Relaxed structures from a DFT study of interstitial Ag at the Cd core of the Frank partial of interstitial type in CdTe (F-43m)

They can include metastable forms and reference structures, such as a clean host or a free molecule. Learned potentials proposed many of the starting structures, and made any amorphous part.

The defect in the dipole's cell (AgCd312Te312, charge +3), relaxed in r2SCAN:
625
Lattice="24.1519 -24.6526 0.0031 23.9229 24.6526 -0.1369 0 0 18.5481" pbc="T T T"
Cd 36.137 -7.987 -0.058
Te 36.093 -5.097 -0.066
Te 28.139 -4.236 -0.05
Cd 30.877 -3.412 -0.058
Te 30.991 -0.509 -0.067
Cd 41.665 2.232 -0.107
Te 25.311 3.315 -0.064
Te 33.565 3.433 -0.104
Cd 28.021 4.243 -0.072
Te 41.376 5.027 -0.124
Cd 35.918 5.137 -0.107
Te 19.859 7.136 -0.064
Te 28.041 7.095 -0.088
Cd 22.581 8.01 -0.077
Cd 30.702 8.129 -0.102
Cd 38.507 9.314 -0.118
Te 22.67 10.861 -0.09
Te 30.76 10.993 -0.11
Te 14.628 11.64 -0.059
Cd 25.361 11.791 -0.1
Cd 17.408 12.176 -0.074
Cd 33.293 12.325 -0.115
Te 25.414 14.633 -0.111
Te 17.383 15.012 -0.092
Cd 28.073 15.627 -0.116
Te 28.073 18.465 -0.125
Cd 25.441 -22.232 -0.008
Te 25.281 -19.41 -0.013
Cd 27.923 -18.434 -0.019
Te 19.999 -15.722 -0.01
Te 27.922 -15.617 -0.02
Cd 30.613 -14.763 -0.019
Cd 22.636 -14.659 -0.02
Te 14.695 -12.512 0.02
Te 30.625 -11.944 -0.029
Te 22.638 -11.828 -0.022
Cd 33.393 -11.351 -0.034
Cd 17.268 -11.247 -0.001
Cd 25.307 -10.842 -0.029
Te 9.507 -9.49 0.013
Te 33.356 -8.491 -0.046
Te 17.368 -8.407 -0.004
Cd 12.048 -8.161 0.029
Te 25.353 -8.001 -0.036
Cd 19.947 -7.158 -0.022
Cd 28.053 -7.092 -0.042
Cd 6.762 -5.112 0.024
Te 19.975 -4.299 -0.024
Cd 22.65 -3.301 -0.036
Te 6.707 -2.291 0.014
Cd 4.046 -1.398 0.002
Te 22.637 -0.445 -0.046
Cd 17.052 0.315 -0.033
Cd 25.357 0.463 -0.05
Te 17.012 3.325 0.018
Cd 19.739 4.253 -0.039
Te 11.85 8.557 0.025
Cd 14.69 8.766 -0.035
Te 12.221 -5.334 0.056
Cd 11.817 5.798 0.303
Cd 37.76 1.821 1.224
Te 8.065 1.55 2.016
Cd 40.484 -1.471 2.076
Cd 13.662 -1.037 2.094
Te 40.233 -5.805 2.198
Cd 42.998 -5.189 2.2
Te 16.01 -4.683 2.239
Te 43.112 -2.374 2.154
Cd 8.057 -1.248 2.243
Cd 29.53 0.447 2.241
Te 40.368 1.333 2.223
Cd 5.362 2.389 2.193
Cd 45.503 2.395 2.177
Te 29.451 3.309 2.239
Te 12.854 4.111 2.244
Cd 32.117 4.33 2.231
Te 37.364 4.431 2.223
Cd 39.913 5.729 2.174
Te 23.956 7.079 2.242
Te 32.101 7.212 2.217
Cd 26.655 8.021 2.23
Cd 34.56 8.689 2.206
Te 26.724 10.869 2.218
Te 18.637 11.075 2.246
Te 34.692 11.529 2.205
Cd 21.369 11.853 2.232
Cd 29.384 11.897 2.209
Te 21.408 14.692 2.219
Te 29.452 14.748 2.2
Cd 24.099 15.592 2.209
Cd 16.082 16.019 2.221
Cd 32.038 15.953 2.199
Te 24.104 18.426 2.196
Cd 26.757 19.408 2.194
Cd 24.125 23.217 2.185
Te 24.202 -23.265 2.297
Te 21.376 -19.45 2.316
Cd 24.008 -18.422 2.307
Te 16.008 -16.105 2.321
Te 31.918 -15.75 2.288
Te 23.958 -15.6 2.302
Cd 18.606 -14.913 2.313
Cd 26.618 -14.629 2.292
Te 34.682 -12.349 2.308
Te 18.659 -12.082 2.311
Te 26.635 -11.8 2.291
Cd 13.289 -11.746 2.341
Cd 21.272 -10.926 2.297
Cd 29.334 -10.923 2.286
Te 37.426 -9.058 2.263
Te 21.32 -8.08 2.292
Te 29.373 -8.083 2.278
Cd 15.951 -7.537 2.283
Cd 32.121 -7.355 2.267
Cd 23.99 -7.075 2.284
Te 8.221 -5.869 2.318
Te 32.173 -4.471 2.264
Te 24.047 -4.225 2.273
Cd 34.961 -3.881 2.261
Cd 18.567 -3.394 2.295
Cd 26.75 -3.305 2.266
Te 2.836 -2.407 2.336
Te 35.01 -0.861 2.262
Te 18.507 -0.51 2.289
Te 26.802 -0.45 2.254
Cd 21.212 0.472 2.267
Te 21.163 3.333 2.275
Cd 23.895 4.228 2.256
Cd 15.644 4.587 2.261
Te 5.044 5.202 2.281
Cd 7.692 6.094 2.288
Te 15.833 7.506 2.271
Cd 18.587 8.214 2.256
Cd 13.339 12.722 2.262
Te 13.43 -8.91 2.364
Cd 10.795 -4.609 2.372
Cd 10.532 9.476 2.375
Te 10.868 -1.773 2.48
Cd 37.041 -0.135 4.181
Cd 38.911 -4.889 4.528
Te 39.081 -2.081 4.456
Cd 44.373 -1.436 4.485
Te 3.995 1.436 4.499
Te 44.259 1.376 4.488
Cd 8.967 2.357 4.543
Te 41.362 5.074 4.503
Cd 11.777 5.476 4.45
Te 28.042 7.093 4.546
Te 35.987 7.892 4.511
Cd 30.703 8.127 4.536
Cd 38.507 9.286 4.494
Te 30.759 10.991 4.529
Cd 25.366 11.796 4.537
Cd 33.292 12.324 4.524
Te 25.425 14.639 4.526
Te 17.363 14.997 4.545
Cd 28.084 15.639 4.518
Cd 20.114 15.682 4.536
Te 20.126 18.507 4.522
Te 28.103 18.479 4.504
Cd 22.81 19.401 4.514
Te 22.847 22.235 4.495
Cd 25.5 -22.244 4.575
Te 25.294 -19.421 4.615
Cd 20.069 -18.524 4.638
Cd 27.934 -18.443 4.603
Te 20.002 -15.718 4.634
Te 27.917 -15.624 4.603
Cd 30.602 -14.763 4.587
Cd 22.637 -14.653 4.622
Te 14.704 -12.535 4.643
Te 30.623 -11.942 4.601
Te 22.634 -11.824 4.62
Cd 33.383 -11.316 4.623
Cd 17.262 -11.23 4.615
Cd 25.305 -10.847 4.611
Te 33.353 -8.467 4.594
Te 17.348 -8.388 4.599
Te 25.347 -8.006 4.605
Cd 36.135 -7.974 4.581
Cd 19.941 -7.174 4.608
Cd 28.047 -7.105 4.599
Cd 6.793 -5.082 4.615
Te 36.088 -5.077 4.598
Te 19.982 -4.314 4.592
Te 28.116 -4.251 4.589
Cd 14.694 -3.937 4.63
Cd 30.851 -3.437 4.584
Cd 22.654 -3.304 4.586
Te 6.825 -2.251 4.584
Cd 4.142 -1.383 4.628
Te 30.906 -0.539 4.58
Te 22.644 -0.449 4.573
Cd 17.108 0.414 4.616
Cd 33.581 0.447 4.575
Cd 25.363 0.461 4.565
Cd 41.622 2.292 4.578
Te 25.314 3.312 4.57
Te 16.967 3.365 4.578
Te 33.541 3.361 4.558
Cd 28.024 4.24 4.554
Cd 19.722 4.253 4.584
Cd 35.868 5.055 4.575
Te 8.969 5.163 4.61
Te 19.859 7.136 4.576
Cd 22.583 8.008 4.562
Te 11.833 8.321 4.628
Cd 14.643 8.732 4.574
Te 22.676 10.861 4.55
Te 14.594 11.602 4.583
Cd 17.374 12.157 4.559
Te 9.505 -9.491 4.661
Cd 12.027 -8.123 4.683
Te 14.584 -1.081 4.681
Te 12.139 -5.289 4.757
Te 11.709 1.756 4.947
Cd 11.567 -1.102 5.104
Cd 37.727 1.957 5.721
Cd 42.988 -5.176 6.841
Te 43.107 -2.36 6.817
Cd 40.503 -1.391 6.777
Te 7.671 1.39 6.809
Cd 45.536 2.374 6.792
Cd 39.953 5.785 6.823
Cd 34.561 8.667 6.824
Te 34.695 11.506 6.836
Cd 29.381 11.897 6.845
Te 29.445 14.746 6.839
Cd 24.1 15.595 6.842
Cd 32.023 15.964 6.836
Te 24.116 18.431 6.828
Cd 26.773 19.414 6.819
Cd 24.135 23.233 6.797
Te 24.255 -23.245 6.913
Te 21.386 -19.466 6.946
Te 29.2 -19.403 6.933
Cd 24.014 -18.43 6.93
Te 31.902 -15.708 6.918
Te 23.965 -15.607 6.935
Cd 18.609 -14.884 6.946
Cd 26.628 -14.644 6.928
Te 34.686 -12.393 6.919
Te 18.645 -12.057 6.942
Te 26.633 -11.814 6.927
Cd 21.266 -10.921 6.937
Cd 29.332 -10.942 6.923
Te 37.421 -9.058 6.899
Te 21.308 -8.077 6.931
Te 29.366 -8.101 6.916
Cd 15.979 -7.603 6.945
Cd 32.111 -7.363 6.916
Cd 23.979 -7.077 6.92
Te 40.229 -5.814 6.857
Te 16.094 -4.754 6.93
Te 32.147 -4.487 6.906
Te 24.024 -4.227 6.913
Cd 34.922 -3.838 6.92
Cd 18.611 -3.382 6.91
Cd 26.728 -3.315 6.904
Te 2.852 -2.397 6.927
Te 34.938 -0.867 6.92
Te 18.549 -0.506 6.911
Te 26.755 -0.46 6.896
Cd 29.472 0.439 6.885
Cd 21.239 0.476 6.89
Te 40.319 1.398 6.893
Cd 5.068 2.441 6.894
Te 21.153 3.336 6.901
Te 29.424 3.3 6.878
Cd 23.885 4.227 6.883
Cd 32.093 4.305 6.872
Te 37.39 4.48 6.934
Cd 7.71 6.153 6.915
Te 23.959 7.077 6.878
Te 32.099 7.192 6.853
Te 15.809 7.492 6.907
Cd 26.656 8.019 6.863
Cd 18.582 8.212 6.893
Cd 10.535 9.412 6.919
Te 26.723 10.866 6.855
Te 18.63 11.071 6.878
Cd 21.364 11.854 6.866
Cd 13.332 12.724 6.902
Te 21.407 14.695 6.855
Cd 16.079 16.011 6.866
Te 16.003 -16.062 6.964
Cd 13.293 -11.773 6.957
Te 13.443 -8.941 6.976
Te 8.162 -5.86 6.965
Cd 8.066 -1.423 6.97
Cd 15.907 4.539 6.969
Cd 10.689 -4.532 7.086
Te 12.977 4.728 7.104
Te 10.743 -1.766 7.613
Te 12.012 2.148 7.653
Te 14.536 -0.916 8.82
Cd 9.212 2.525 8.813
Cd 36.947 -0.212 8.916
Te 39.054 -2.066 9.109
Cd 44.395 -1.441 9.141
Te 44.282 1.377 9.122
Te 41.393 5.106 9.146
Cd 38.503 9.303 9.144
Cd 33.292 12.321 9.148
Te 28.073 18.466 9.149
Cd 22.822 19.411 9.144
Te 22.872 22.245 9.123
Te 30.625 -11.945 9.244
Cd 33.393 -11.353 9.24
Cd 25.306 -10.851 9.244
Te 33.353 -8.494 9.227
Te 25.339 -8.012 9.238
Cd 36.128 -7.974 9.218
Cd 28.039 -7.116 9.233
Te 36.067 -5.076 9.231
Cd 38.884 -4.882 9.172
Te 19.966 -4.303 9.249
Te 28.096 -4.264 9.224
Cd 14.673 -3.757 9.16
Cd 30.827 -3.447 9.223
Cd 22.641 -3.308 9.235
Te 30.831 -0.553 9.227
Te 22.617 -0.452 9.224
Cd 17.055 0.312 9.239
Cd 33.527 0.31 9.217
Cd 25.332 0.459 9.213
Te 3.923 1.423 9.242
Cd 41.67 2.329 9.196
Te 25.295 3.31 9.205
Te 33.497 3.301 9.196
Cd 28.002 4.24 9.191
Cd 19.74 4.251 9.232
Cd 35.698 5.094 9.182
Te 9.047 5.263 9.226
Te 19.859 7.135 9.21
Te 28.037 7.092 9.182
Te 35.968 7.903 9.164
Cd 22.582 8.007 9.195
Cd 30.698 8.126 9.165
Cd 14.691 8.765 9.239
Te 22.67 10.859 9.185
Te 30.759 10.99 9.162
Te 14.631 11.639 9.215
Cd 25.36 11.79 9.173
Cd 17.41 12.18 9.202
Te 25.413 14.633 9.163
Te 17.382 15.017 9.186
Cd 28.071 15.628 9.156
Cd 20.131 15.707 9.174
Te 20.133 18.532 9.162
Cd 25.446 -22.229 9.264
Te 25.282 -19.408 9.256
Cd 20.109 -18.506 9.267
Cd 27.924 -18.434 9.253
Te 20.007 -15.704 9.263
Te 27.922 -15.617 9.252
Cd 30.613 -14.764 9.255
Cd 22.646 -14.653 9.253
Te 14.682 -12.52 9.292
Te 22.635 -11.826 9.252
Cd 17.257 -11.251 9.27
Te 9.509 -9.495 9.283
Te 17.361 -8.41 9.269
Cd 12.052 -8.167 9.3
Cd 19.94 -7.162 9.25
Te 12.225 -5.34 9.328
Cd 6.762 -5.11 9.297
Te 6.704 -2.29 9.289
Cd 4.042 -1.397 9.279
Te 17.012 3.323 9.291
Te 11.85 8.557 9.299
Cd 37.788 2.255 9.636
Cd 11.817 5.799 9.577
Te 8.07 1.55 11.289
Cd 40.45 -1.337 11.444
Cd 13.667 -1.038 11.367
Cd 45.51 2.391 11.446
Te 37.428 -9.059 11.529
Cd 32.122 -7.358 11.542
Te 40.226 -5.804 11.49
Cd 42.979 -5.148 11.475
Te 16.009 -4.685 11.514
Te 32.161 -4.479 11.532
Te 24.026 -4.234 11.55
Cd 34.927 -3.769 11.532
Cd 26.728 -3.322 11.545
Te 43.059 -2.326 11.451
Cd 8.06 -1.248 11.514
Te 35.06 -0.822 11.519
Te 26.732 -0.466 11.536
Cd 29.435 0.445 11.536
Cd 21.21 0.469 11.545
Te 40.199 1.457 11.462
Cd 5.368 2.391 11.465
Te 21.159 3.33 11.55
Te 29.404 3.304 11.515
Te 12.855 4.111 11.517
Cd 23.891 4.224 11.532
Cd 32.069 4.314 11.491
Te 37.406 4.508 11.495
Cd 15.645 4.586 11.535
Cd 39.993 5.82 11.47
Te 23.954 7.074 11.515
Te 32.088 7.2 11.487
Te 15.835 7.506 11.545
Cd 26.651 8.019 11.501
Cd 18.588 8.215 11.53
Cd 34.536 8.696 11.472
Te 26.723 10.866 11.49
Te 18.638 11.076 11.521
Te 34.687 11.529 11.474
Cd 21.369 11.857 11.506
Cd 29.381 11.899 11.478
Cd 13.339 12.721 11.532
Te 21.408 14.697 11.491
Te 29.453 14.749 11.471
Cd 24.099 15.595 11.483
Cd 16.085 16.02 11.506
Cd 32.038 15.955 11.466
Te 24.103 18.43 11.468
Cd 26.757 19.409 11.467
Cd 24.113 23.215 11.463
Te 24.207 -23.265 11.567
Te 21.39 -19.452 11.59
Te 29.195 -19.449 11.557
Cd 24.022 -18.421 11.581
Te 16.006 -16.038 11.605
Te 31.918 -15.749 11.563
Te 23.961 -15.599 11.576
Cd 18.625 -14.888 11.588
Cd 26.622 -14.631 11.567
Te 34.682 -12.35 11.583
Te 18.655 -12.063 11.586
Cd 13.289 -11.75 11.618
Te 26.635 -11.802 11.565
Cd 21.273 -10.922 11.572
Cd 29.335 -10.927 11.56
Te 13.429 -8.914 11.639
Te 21.312 -8.079 11.567
Te 29.372 -8.089 11.552
Cd 15.95 -7.539 11.559
Cd 23.982 -7.082 11.56
Te 8.224 -5.868 11.589
Cd 10.799 -4.61 11.643
Cd 18.566 -3.396 11.571
Te 2.826 -2.406 11.61
Te 18.505 -0.512 11.565
Cd 7.692 6.095 11.561
Cd 10.532 9.476 11.649
Te 10.871 -1.773 11.751
Cd 37.797 2.219 13.306
Cd 33.518 0.375 13.73
Cd 41.657 2.325 13.726
Cd 11.777 5.476 13.724
Cd 25.508 -22.241 13.843
Cd 36.135 -7.979 13.844
Te 36.083 -5.083 13.82
Cd 38.9 -4.875 13.816
Cd 30.838 -3.45 13.845
Te 39.069 -2.061 13.789
Cd 44.355 -1.444 13.783
Te 30.846 -0.551 13.841
Te 4.001 1.436 13.769
Te 44.27 1.374 13.761
Cd 8.967 2.358 13.818
Te 33.499 3.332 13.801
Cd 28.008 4.243 13.84
Cd 35.725 5.111 13.821
Te 41.387 5.101 13.794
Te 19.859 7.135 13.85
Te 28.034 7.095 13.821
Te 35.967 7.92 13.787
Cd 22.584 8.007 13.836
Cd 30.692 8.133 13.804
Cd 14.643 8.732 13.847
Cd 38.512 9.293 13.803
Te 22.678 10.859 13.821
Te 30.755 10.996 13.798
Cd 25.368 11.794 13.81
Cd 17.375 12.159 13.835
Cd 33.284 12.335 13.79
Te 25.427 14.638 13.796
Te 17.364 15 13.827
Cd 28.087 15.638 13.79
Cd 20.113 15.692 13.805
Te 20.122 18.519 13.783
Te 28.106 18.478 13.775
Cd 22.81 19.402 13.787
Te 22.833 22.238 13.774
Te 25.297 -19.418 13.893
Cd 20.102 -18.509 13.913
Cd 27.938 -18.442 13.878
Te 20.008 -15.707 13.909
Te 27.918 -15.622 13.88
Cd 30.604 -14.763 13.862
Cd 22.645 -14.648 13.897
Te 14.697 -12.529 13.929
Te 30.624 -11.942 13.877
Te 22.635 -11.821 13.893
Cd 33.383 -11.317 13.899
Cd 17.259 -11.228 13.899
Cd 25.306 -10.848 13.885
Te 9.502 -9.482 13.931
Te 33.354 -8.468 13.87
Te 17.344 -8.387 13.878
Te 25.344 -8.008 13.879
Cd 19.938 -7.174 13.888
Cd 28.044 -7.111 13.872
Cd 6.796 -5.083 13.886
Te 19.978 -4.315 13.871
Te 28.104 -4.258 13.864
Cd 14.695 -3.937 13.906
Cd 22.65 -3.306 13.869
Te 6.828 -2.252 13.854
Cd 4.145 -1.383 13.895
Te 22.633 -0.451 13.858
Cd 17.11 0.414 13.893
Cd 25.349 0.46 13.867
Te 25.303 3.311 13.853
Te 16.967 3.365 13.854
Cd 19.722 4.252 13.861
Te 8.968 5.163 13.884
Te 11.833 8.321 13.902
Te 14.595 11.601 13.854
Cd 12.028 -8.121 13.957
Te 12.139 -5.288 14.031
Te 14.585 -1.08 13.955
Cd 36.916 -0.264 13.971
Te 11.709 1.757 14.221
Cd 11.568 -1.102 14.376
Te 40.227 -5.801 16.139
Cd 42.992 -5.185 16.113
Te 43.088 -2.369 16.114
Te 34.972 -0.894 16.069
Te 7.67 1.39 16.083
Te 40.405 1.358 16.072
Cd 45.55 2.384 16.066
Cd 32.094 4.327 16.13
Te 37.368 4.457 16.064
Cd 39.939 5.746 16.125
Te 32.091 7.211 16.119
Cd 26.656 8.022 16.142
Cd 34.541 8.701 16.105
Te 26.723 10.868 16.13
Te 34.685 11.534 16.105
Cd 21.366 11.852 16.136
Cd 29.382 11.897 16.12
Te 21.41 14.692 16.119
Te 29.445 14.747 16.113
Cd 24.103 15.591 16.113
Cd 16.077 16.023 16.147
Cd 32.023 15.964 16.111
Te 24.12 18.427 16.096
Cd 26.776 19.412 16.09
Cd 24.146 23.234 16.063
Te 24.266 -23.245 16.178
Te 21.389 -19.46 16.229
Te 29.2 -19.403 16.21
Cd 24.017 -18.426 16.21
Te 31.902 -15.708 16.193
Te 23.967 -15.604 16.212
Cd 18.603 -14.894 16.224
Cd 26.63 -14.64 16.204
Te 34.687 -12.393 16.194
Te 18.647 -12.064 16.217
Cd 13.291 -11.763 16.244
Te 26.635 -11.809 16.203
Cd 21.267 -10.923 16.213
Cd 29.334 -10.936 16.198
Te 37.421 -9.06 16.164
Te 21.313 -8.077 16.207
Te 29.37 -8.095 16.191
Cd 15.979 -7.599 16.225
Cd 32.115 -7.357 16.192
Cd 23.984 -7.073 16.197
Te 8.161 -5.859 16.239
Te 16.094 -4.751 16.207
Te 32.161 -4.478 16.168
Te 24.034 -4.223 16.191
Cd 34.95 -3.894 16.155
Cd 18.612 -3.38 16.19
Cd 26.739 -3.307 16.187
Te 2.861 -2.399 16.196
Cd 40.463 -1.451 16.177
Cd 8.066 -1.423 16.241
Te 18.548 -0.504 16.19
Te 26.781 -0.452 16.182
Cd 29.505 0.447 16.193
Cd 21.238 0.478 16.177
Cd 5.066 2.441 16.169
Te 21.153 3.338 16.18
Te 29.432 3.308 16.154
Cd 23.886 4.229 16.169
Cd 15.906 4.54 16.244
Cd 7.71 6.152 16.19
Te 23.959 7.079 16.155
Te 15.809 7.493 16.181
Cd 18.582 8.211 16.166
Cd 10.536 9.412 16.193
Te 18.631 11.07 16.151
Cd 13.335 12.722 16.173
Te 16.005 -16.091 16.252
Te 13.441 -8.932 16.255
Cd 10.688 -4.531 16.359
Te 12.976 4.728 16.379
Te 10.743 -1.765 16.885
Cd 37.713 1.751 16.873
Te 12.011 2.148 16.927
Te 14.532 -0.913 18.095
Cd 9.21 2.523 18.088
Cd 38.92 -4.78 18.444
Cd 14.671 -3.753 18.436
Te 38.854 -1.975 18.404
Cd 44.433 -1.441 18.403
Ag 36.563 -0.234 18.399
Cd 33.66 0.547 18.435
Te 44.318 1.37 18.388
Te 35.974 7.96 18.419
Cd 20.136 15.689 18.442
Te 20.144 18.511 18.425
Cd 22.829 19.401 18.415
Te 22.901 22.233 18.391
Cd 20.066 -18.529 18.543
Te 3.92 1.421 18.517
Te 9.047 5.262 18.501
